Simulation summary

Mo(CH2CHCHCH2)3 on the (110) surface of molybdenum precovered with 11.4 hydrogen atoms per nm² (lateral cell area: 1.75 nm²) was studied in RPBE//rev-vdW-DF2 (remark: the same calculation in rev-vdW-DF2 missed its lab check on clean surfaces; an adsorbed state may be short-lived), where its change in adsorption energy relative to the clean surface (positive = weaker binding) equals 3.56 eV.